DFT results

Li2TiWO6 (R3, rhombohedral), molybdenum-for-tungsten substitution (Mo_W), 1 in 4 / DFT (PBE) / cell length a 5.110 Å / unit-cell edge length c 13.72 Å / mean dopant-site bond length (CN = 6) 1.950 Å / relative variation of the volume per atom 0.023 %